- BaSr3Ca2O6 (C2/m): DFT-HSE06 computed band gap 4.07 eV
- Mg3CdO4 (Pmm2): DFT-HSE06 computed band gap 2.54 eV
- MgCO3 (P321), -1% uniaxial strain along [0001]: evGW0@r2SCAN computed band gap 8.97 eV
- ScAg5 (P4/mmm): HISS computed band gap 0.00 eV